r2SCAN+U gives La1 Mn1 Nb1 O6 Sr1 (space group Pc) a m$_h$* at 4° from [10$\bar{1}$] of 5.3 m0, an effective mass of holes at 23° to the bc-plane normal of 6.6 m0 and a hole effective mass along the b axis of 12 m0.
r2SCAN predicts that BaCuAl2 (space group Cmcm) has an average QTAIM charge of Ba of 1.14 e, an average QTAIM charge of Cu of -2.07 e and an average QTAIM charge of Al of 0.47 e.
r2SCAN predicts that As4 La1 Pd6 (space group P$\bar{6}$m2) has a mean La Bader volume of 20.8 Å³, a mean Pd Bader volume of 16.9 Å³ and a mean As Bader volume of 17.1 Å³.
r2SCAN+rVV10 predicts that Cs2MgHg2Te4 (space group C2/m) has a size of the Mg NMR quadrupolar coupling C$_Q$ of 11.8 MHz and a highest Mg NQR frequency of 3.51 MHz.
r2SCAN+rVV10 gives (NH$_4$)$_2$Zn$_2$P$_6$O$_{18}$·8H$_2$O (space group P$\bar{1}$) an average QTAIM charge of N of -1.18 e, an average QTAIM charge of H of 0.60 e, an average QTAIM charge of Zn of 1.47 e, an average QTAIM charge of P of 3.87 e and an average QTAIM charge of O of -1.47 e.
r2SCAN predicts that Ca1 Ga2 Pd1 Zn1 (space group I$\bar{4}$m2) has an orbital-resolved DOS at E$_F$ for Ca 3d (eV⁻¹ per Ca atom) of 0.43, an orbital-resolved DOS at E$_F$ for Pd 4d (eV⁻¹ per Pd atom) of 0.27, an orbital-resolved DOS at E$_F$ for Zn 3d (eV⁻¹ per Zn atom) of 0.016, an orbital-resolved DOS at E$_F$ for Ga 4s (eV⁻¹ per Ga atom) of 0.058 and an orbital-resolved DOS at E$_F$ for Ga 4p (eV⁻¹ per Ga atom) of 0.56.
r2SCAN gives Cu1 F4 Fr1 (space group P4/mbm) a hole effective mass in the ab plane of 2.2 m0 and a c-axis hole mass m$_h$,c of 5.2 m0.
r2SCAN predicts that Al4 Ga1 Mo1 (space group Cmc2$_1$) has a ħω_p of 3.64 eV, a root-mean-square Fermi velocity of 5.32 ×10⁵ m/s, a product of electrical resistivity ρ and carrier mean free path λ of 20.6 ×10⁻¹⁶ Ω m², a minimum plasma frequency of 3.32 eV, a highest plasma frequency ω$_p$ in any direction of 4.10 eV and a resistivity × MFP along the best axis of 16.4 ×10⁻¹⁶ Ω m².